- La2PtGa10 (I4/mmm): SOGGA volume 18.9 Å³/atom
- rutile VO2 (P42/mnm), +1.5% shear strain between [110] and [001]: PBEsol+U density of states within about 0.2 eV of the Fermi level 0.541 states/eV per atom, spin polarisation near the Fermi level 100 %, largest spin moment on one atom 1.181 μB
- cobalt sesquiselenide (P21/m), -0.5% uniaxial strain along [001]: r2SCAN meta-GGA longest distance from Co to its first shell of neighbours 2.777 Å
- Ni2AuCuIn2 (P-6m2): PET-OMat-S (machine-learned potential) formation energy 0.05 eV/atom
- CoZrNi2Si4 (Pmm2), on the lattice of CoPtNi2Si4: DFT (PBEsol) density of states within about 0.2 eV of the Fermi level 0.515 states/eV per atom
- Mn2CrGeS6 (R3): SOGGA11 (remark: doubtful: it includes the strain energy of another functional's geometry) formation energy -0.43 eV/atom
- selenium(IV) oxide (Pmc21), +1.5% biaxial strain in the (100) plane: rev-vdW-DF2 (remark: doubtful: it relaxed to a cell whose proportions differ from the given one's by over 8%) onset of strong absorption (10 per μm) 3.816 eV, reflectance at 589 nm 16.19 %, refractive index at 589 nm 2.347, extinction coefficient at 589 nm 0.000, refractive index at 193 nm 1.729, extinction coefficient at 193 nm 1.559; vs experiment: unstrained SeO2 (P42/mbc): refractive index 1.76 (at 589 nm)
- AgGe2Te3 (C2/c): mBEEF (remark: doubtful: it includes the strain energy of another functional's geometry) energy relative to the Immm order 5.691 meV/atom
- Pb2SnZnSe4 (Pm): DFT (PBEsol) calculated smallest direct gap 0.503 eV
- ZrCo5 (F-43m): DFT-LDA density of states within about 0.2 eV of the Fermi level 1.398 states/eV per atom, spin polarisation near the Fermi level -67.99 %, largest spin moment on one atom 1.632 μB
- LaKSeTe (R3m), on the lattice of LaTlSeTe: HSE06 hybrid DFT elastic constant C33 44.54 GPa, elastic constant C44 18.13 GPa, Poisson's ratio (Hill average) 0.252, longitudinal speed of sound in a polycrystal 3.502 km/s, transverse speed of sound in a polycrystal 2.016 km/s, elastic Debye temperature 203.1 K
- C24H12Cl4N4O2S8 (P-1), at 6 GPa: BEEF-vdW density of states within about 0.4 eV of the Fermi level 0.067 states/eV per atom